Calculations on monoclinic C13H13OP (No. 7) with r²SCAN+rVV10 yield an electron occupation of the 2p subshell per carbon atom of 2.9, an occupied C 2p band centre relative to the VBM of -4.15 eV, an electron occupation of the 1s subshell per hydrogen atom of 0.7, an occupied H 1s band centre relative to the VBM of -5.17 eV, an electron occupation of the 3p subshell per phosphorus atom of 2.0 and an occupied P 3p band centre relative to the VBM of -4.93 eV. With r²SCAN, we obtain for monoclinic As1 K2 Li1 O4 (No. 12) an electron occupation of the 3p subshell per potassium atom of 6.0, an occupied K 3p band centre relative to the VBM of -11.50 eV, an electron occupation of the 4s subshell per arsenic atom of 0.5, an occupied As 4s band centre relative to the VBM of -7.36 eV, an electron occupation of the 4p subshell per arsenic atom of 1.2 and an occupied As 4p band centre relative to the VBM of -3.84 eV.